Computed values

We ran B3LYP-D4/C-PCM on the second intermediate in the aqueous cleavage of the Ge-O bond of Ge(OGeH3)2(OH)-OGeH3 (a cluster model of GeO2) by H2O2 (keeping its O-O bond) (3 further explicit waters, etchant at 1 mol/L, associative path; at this point: adduct) and found that its Ge-O distance (bond to the leaving group) is 1.994 Å.
When the first transition state in the aqueous cleavage of the Ge-O bond of Ge(GeH3)2(OH)-OGeH3 (a cluster model of germanium's native oxide) by OH⁻ (3 further explicit waters, etchant at 1 mol/L, associative path; at this point: Ge-O forms and H transfer) is calculated with B3LYP-D4/C-PCM, the Ge-O distance (bond to the leaving group) is 1.858 Å, the magnitude of the imaginary frequency is 586 cm-1, the Ge-O distance (forming bond) is 2.743 Å and the angle between the forming bond and the bond to the leaving group is 179 degrees.
When the first intermediate in the aqueous cleavage of the Ge-O bond of Ge(OH)-OGeOH (a cluster model of GeO) by HF2⁻ (3 further explicit waters, etchant at 1 mol/L, associative path; at this point: adduct) is calculated with B3LYP-D4/C-PCM, the Ge-O distance (bond to the leaving group) is 1.911 Å, the Ge-F distance (new bond) is 1.929 Å and the angle between the new bond and the bond to the leaving group is 92 degrees.